Calculated properties

[harmonic transition-state theory on RPBE//rev-vdW-DF2] reaction Ir(CH2CHCHCH2)(Cp)* → Ir(CH2CHCCH2)(Cp)* + H* on Ir(111): log10 of the backward rate constant in s⁻¹ (300 °C, per site at unit coverages) = -9.1, log10 of the reaction probability per collision from the gas (300 °C) = -10.1
[HSE06-D3(BJ)//r2SCAN+rVV10] (101) surface of α-cristobalite SiO₂ at a coverage of 4.9 NH₂ nm⁻², reaction N-H* + AlMe3 → N-AlMe2* + CH4 (first ligand exchange), 1.63 nm² cell (remark: the surface is metastable, as it has a lower form): lowest unoccupied level of the slab (after the step, with any gaseous product gone, relative to vacuum) = -0.83 eV
[harmonic transition-state theory on rev-vdW-DF2] reaction TiCl* → Ti* + Cl* on Si/Ti-terminated C54-TiSi2(131) (axes a < b < c) (remark: this method missed its lab check on barriers): log10 of the forward rate constant in s⁻¹ (200 °C) = 3.6, log10 of the forward rate constant in s⁻¹ (300 °C) = 5.2, log10 of the forward rate constant in s⁻¹ (400 °C) = 6.2, log10 of the backward rate constant in s⁻¹ (300 °C, per site at unit coverages) = 10.5
[ωB97X-D3(BJ)] gaseous GaCl2(NH3), name: amminedichlorogallium: Ga-Cl distance (center to ligand) = 2.197 Å, Ga-N distance = 2.133 Å, Cl-Ga-Cl angle = 114 degrees, smallest Cl-Ga-N angle = 94 degrees, largest Cl-Ga-N angle = 95 degrees
[hybrid DFT (HSE06)] slab of GaN with SiO₂-covered polar faces, Ga atom (bonded to 3 N at 1.97 to 2.10 Å and 1 Ga at 2.67 Å; 1.8 Å from the defect's centre; 5.8 Å into the GaN from the interface at the Ga face (0001) of GaN) at an N vacancy (charge -1; 5.9 Å into the GaN from the interface at the N face (000-1) of GaN) in a stack (remark: one small model of the interface): intrinsic-atomic-orbital (IAO) charge of Ga (ground state) = 0.55 e
[r2SCAN+rVV10] free-standing (010) slab of monoclinic (P21/c) Hf₀.₅Zr₀.₅O₂ with 6 cation layers, Hf and Zr in alternate planes, with 1 HCl taken up on each face per 27 Å² cell (remark: not checked against measurements; sensitive to the arrangement of H): mean bond length in cation layer 1 (counted from the face with the higher vacuum level) = 2.169 Å, mean bond length in cation layer 2 (counted from the face with the higher vacuum level) = 2.130 Å, mean bond length in cation layer 3 (counted from the face with the higher vacuum level) = 2.134 Å, mean bond length in cation layer 4 (counted from the face with the higher vacuum level) = 2.134 Å, mean bond length in cation layer 5 (counted from the face with the higher vacuum level) = 2.130 Å, mean bond length in cation layer 6 (counted from the face with the higher vacuum level) = 2.169 Å
[r2SCAN+rVV10] Si(111), with one Cl on each top Si atom, after replacing 2.6 Cl per nm² by F, reaction Cl(surface) + HF(g) → F(surface) + HCl(g), 1.15 nm² cell (remark: this method missed its lab check on metals): mean reaction energy (from zero up to this coverage) = -0.18 eV, mean reaction energy (from 0.9 per nm² up to this coverage) = -0.18 eV
[DFT (r2SCAN)] CoAl (space group Pm-3m), O trapped at a vacancy of Al, O next to 1 Co and 4 Al, one Co atom moved from its own site to a site of Al (remark: run without spin, though r2SCAN would give the crystal moments): Bader charge of O = -1.68 e, Bader volume of O = 10.8 Å³
[B2GP-PLYP-D3(BJ)//ωB97X-D3(BJ)] gaseous BiS⁻, triplet, anion of: bismuth monosulfide (remark: the singlet is spin-contaminated, so the true gap is probably about twice this): electronic energy of the singlet relative to the triplet = 0.21 eV
[r2SCAN + harmonic transition-state theory] an N dangling bond (backed by three Ga) near the interface of Al2O3 on GaN(0001), 1.1 Å into the GaN from interface 2, the N face, (000-1), of GaN against Al2O3, total charge 0, reaction: among the atoms of N• + H2, a step that breaks N-H and forms N-H (remark: one path at one site in one model; a more direct path may be much lower; only H's modes are counted; no tunnelling; not checked against measurements): kinetic isotope effect on the forward rate, hydrogen over deuterium (at 125 °C) = 1.0, kinetic isotope effect on the forward rate, hydrogen over deuterium (at 400 °C) = 1.1, kinetic isotope effect on the reverse rate, hydrogen over deuterium (at 125 °C) = 1.0, kinetic isotope effect on the reverse rate, hydrogen over deuterium (at 400 °C) = 1.1
[optB88-vdW//r2SCAN+rVV10] clean (100) surface of TiN, tetrakis(dimethylamido)hafnium adsorbed on a full inhibitor layer of ethanol (bound by EtOH → C2H5O* + ½ H2; 6.7 per nm²), less one molecule per cell,, 1.78 nm² cell (remark: not checked against measurements): molecular adsorption energy (negative if bound) = -0.90 eV
[LAK on r2SCAN geometries] amorphous InGaZnO₄ with a low mass density of 4.75 g cm⁻³, In atom (bonded to 5 O; 2.82 Å from the defect) at interstitial H (charge +1; as a hydroxyl; nearest metals Zn at 2.5 Å, Ga at 2.6 Å, Zn at 2.6 Å, In at 2.6 Å and In at 2.8 Å) (remark: such values missed their lab check, which had only other elements; a learned potential made the glass): quadrupole coupling C_Q of ¹¹⁵In = 101 MHz
[DFT (r2SCAN)] wurtzite GaN (space group P63mc), interstitial W, net spin 1 μB at charge +3 and 2 μB at charge +2, in a metastable form at charge +3 (remark: the carrier changes its orbital on the way; such barriers missed their lab check, and real ones can be far lower): Marcus capture barrier (electron capture at charge +3) = 0.35 eV, Marcus capture barrier (hole capture at charge +2) = 0.02 eV
[r2SCAN+rVV10] free-standing (001) slab of monoclinic (P21/c) ZrO₂ with 8 cation layers, bare (remark: not checked against measurements): mean bond length in cation layer 1 (counted from the surface, mean of both faces) = 2.068 Å, mean bond length in cation layer 2 (counted from the surface, mean of both faces) = 2.131 Å, mean bond length in cation layer 3 (counted from the surface, mean of both faces) = 2.139 Å, mean bond length in cation layer 4 (counted from the surface, mean of both faces) = 2.141 Å
[RPBE//rev-vdW-DF2] alpha-Zn3P2 (space group P42/nmc) (remark: not checked against measurements): formation energy (from solid Zn and black phosphorus) = -0.23 eV per atom
[r2SCAN+rVV10//rev-vdW-DF2] the reaction AlH(CH3)I* → Al(CH3)I* + H* on Al-terminated Al3Ta(110) (remark: the same calculation in rev-vdW-DF2 missed its lab check; the top lies below the separated reactants or products): activation barrier from the adsorbed reactant = 0.48 eV, energy of the transition state relative to the gas-phase reactant = -1.84 eV
[r2SCAN with HSE06 band edges] rutile germanium dioxide, Si atom occupying an O lattice site, in the growth that favours it most, with chemical potentials relative to the elements of -3.61 eV for Si and -2.73 eV for O (remark: not checked against measurements): formation energy with Fermi level at valence band top (charge +2) = 2.22 eV
[DFT (r2SCAN)] purple plague (space group Fm3̄m), hydrogen trapped by the aluminum vacancy, H next to 1 Au and 1 Al: shortest H-Au distance = 1.77 Å, shortest H-Al distance = 1.83 Å, distance of H from the nearest ideal Al site (a vacated one) = 1.32 Å
[hybrid DFT (HSE06)] α-Al2O3 (space group R-3c), interstitial W, charge +1, spin 1/2, about Ci symmetry, nucleus: O with 4 Al at 1.86 to 2.22 Å and 1 W at 2.13 Å, 2.13 Å from the atom with the most spin, mean of 2 alike: principal ¹⁷O hyperfine value (smallest in size) = 3.31 MHz, principal ¹⁷O hyperfine value (middle in size) = 5.22 MHz, principal ¹⁷O hyperfine value (largest in size) = -13.7 MHz, core-polarization part of the isotropic ¹⁷O hyperfine coupling = 3.29 MHz
[DFT (r2SCAN)] Au (space group Fm-3m), free-standing 0.56 nm diameter [111] nanowire, 10 atoms per repeat: share of the bulk's bonds lost in the ideal cut (bonds of up to 3.5 Å) = 50 %, share of undercoordinated atoms in the ideal cut = 100 %
[harmonic transition-state theory on optB88-vdW//rev-vdW-DF2] elementary step Al(CH₃)₂Cl* + TiBr₄* → Al(CH₃)₂BrCl* + TiBr₃* on Al-terminated Al₃Ti(110) (remark: the same calculation in rev-vdW-DF2 missed its lab check on barriers; the program warned about an electronic state; only an estimate, as no saddle converged): log10 of the backward rate constant in s⁻¹ (300 °C, per site at unit coverages) = 8.5
[rev-vdW-DF2] Ru(CH₃)Cl₃ adsorbed on the Ru(0001) surface (remark: this method missed its lab check): formation energy (against Ru(s), CH4(g), HCl(g) and H2(g)) = -2.64 eV
[r2SCAN+rVV10] bare m-HfO₂(1̄11) surface, surface Hf atom (bonded to 6 O, and to F of the adsorbate; 1.2 Å below the adsorbate-free surface's top heavy atom) beside reacted hexafluoroacetylacetone (enol) (split into C5HF6O2 (on Hf) and H (on O)), coverage 0.76 per nm² (remark: other products may be lower): shortest bond length Hf-O = 2.01 Å, longest bond length Hf-O = 2.27 Å, bond length Hf-F (to the adsorbate) = 2.48 Å
[harmonic transition-state theory on rev-vdW-DF2] dissociation of adsorbed CH₃OH into adsorbed CH₂OH and H on Ni(111) (remark: this method missed its lab check on barriers): log10 of the forward rate constant in s⁻¹ (200 °C) = 5.7, log10 of the forward rate constant in s⁻¹ (300 °C) = 6.9, log10 of the forward rate constant in s⁻¹ (400 °C) = 7.7, log10 of the backward rate constant in s⁻¹ (300 °C, per site at unit coverages) = 7.2, log10 of the reaction probability per collision from the gas (300 °C) = -4.4